Computed values

MgYNi2P2 in P-3m1
functional: DFT (PBEsol)
ρ(300 K): 18.9 μΩ cm

WTi3N4 in Cmm2
functional: DFT (PBEsol)
ρ(300 K): 43.8 μΩ cm

hexagonal Mo4ZnC2P in No. 187, at the lattice parameters of Nb4ZnC2P
functional: r2SCAN meta-GGA
remark: doubtful
ρ(300 K): 103.1 μΩ cm

HfTiAu2 in P4mm
functional: DFT (PBEsol)
ρ(300 K): 16.8 μΩ cm

orthorhombic Zr2VN3 in No. 38, at the lattice parameters of Nb2VN3
functional: DFT (PBEsol)
ρ(300 K): 36.2 μΩ cm

Y2AsTe in R3m, on the lattice of Sc2AsTe
functional: r2SCAN meta-GGA
ρ(300 K): 29.7 μΩ cm

orthorhombic HfNb2AlC4 in No. 47
functional: r2SCAN meta-GGA
ρ(300 K): 30.8 μΩ cm

rhombohedral Ti2IrN in No. 166
functional: DFT (PBEsol)
ρ(300 K): 25.4 μΩ cm

trigonal Ta6CN2 in No. 162
functional: r2SCAN meta-GGA
ρ(300 K): 27.6 μΩ cm

Mg2AuSn in P4/mmm
functional: DFT (PBEsol)
ρ(300 K): 7.9 μΩ cm

monoclinic TaWAl2 in No. 6
functional: DFT (PBEsol)
ρ(300 K): 16.1 μΩ cm

TiAg in P-3m1, 2 + 2 superlattice
functional: r2SCAN meta-GGA
ρ(300 K): 113.5 μΩ cm

orthorhombic WRuAl2 in No. 40
functional: r2SCAN meta-GGA
ρ(300 K): 132.3 μΩ cm

tetragonal ZrAgCd2 in No. 123, at the lattice parameters of ZrAgIn2
functional: DFT (PBEsol)
ρ(300 K): 43.2 μΩ cm

hexagonal Nb4InC2Te in No. 187
functional: DFT (PBEsol)
ρ(300 K): 39.5 μΩ cm

tetragonal Ca2RhAgN in No. 123
functional: r2SCAN meta-GGA
ρ(300 K): 8.2 μΩ cm

MnP-type NiSi, +4.5% biaxial strain in (001), no Poisson relaxation
functional: DFT (PBEsol)
ρ(300 K): 11.2 μΩ cm
measured: unstrained NiSi (Pnma): resistivity = 10.5 μΩ cm (298 K)

cubic CaZnGe in No. 216, at the lattice parameters of CaZnSn
functional: DFT (PBEsol)
remark: doubtful
ρ(300 K): 89.9 μΩ cm

tetragonal HfAu5Al in No. 123
functional: DFT (PBEsol)
ρ(300 K): 26.0 μΩ cm

tetragonal MgAuZn2 in No. 139
functional: r2SCAN meta-GGA
ρ(300 K): 6.9 μΩ cm

TiV2Si6 in C222, on the lattice of TiNb2Si6
functional: r2SCAN meta-GGA
ρ(300 K): 27.4 μΩ cm

trigonal TaWMo4 in No. 164
functional: DFT (PBEsol)
ρ(300 K): 4.6 μΩ cm

tetragonal TiZn2Sn in No. 123
functional: DFT (PBEsol)
ρ(300 K): 9.4 μΩ cm

hexagonal Zr3MoC2N2 in No. 187
functional: r2SCAN meta-GGA
ρ(300 K): 49.6 μΩ cm

NbRu4Al3 in Pmmm
functional: DFT (PBEsol)
ρ(300 K): 13.0 μΩ cm

rhombohedral Zr2GaN in No. 160
functional: r2SCAN meta-GGA
ρ(300 K): 33.6 μΩ cm

cubic Ir2MgGa in No. 225
functional: DFT (PBEsol)
ρ(300 K): 2.9 μΩ cm

cubic Pt7Sn in No. 225
functional: DFT (PBEsol)
ρ(300 K): 23.1 μΩ cm

Zr3HfCN3 in I4mm
functional: r2SCAN meta-GGA
ρ(300 K): 15.0 μΩ cm

Pd2Au in C2/c
functional: DFT (PBEsol)
ρ(300 K): 16.7 μΩ cm

cubic ZrVW4 in No. 216
functional: DFT (PBEsol)
ρ(300 K): 21.9 μΩ cm

cubic WZn7 in No. 225
functional: DFT (PBEsol)
ρ(300 K): 13.5 μΩ cm